{"formula": "non-crystalline ZrF4", "case": "ligand transfer F* + SiHCl(CH3)2 → Cl* + SiHF(CH3)2, which hands Cl to a top Zr atom (originally bonded to 6 F), simulation cell with a 1.39 nm² cross-section parallel to the surface", "xc": "r²SCAN+rVV10", "remark": "one site of one small amorphous model", "r(Cl-Zr) at the TS, bond formed [angstrom]": 2.49, "r(Si-F) at the TS, bond formed [angstrom]": 1.94, "r(Si-Cl) at the TS, bond broken [angstrom]": 2.52, "r(F-Zr) at the TS, bond broken [angstrom]": 2.06, "lower bound on ν‡, the imaginary frequency at the saddle point [cm⁻¹]": 169}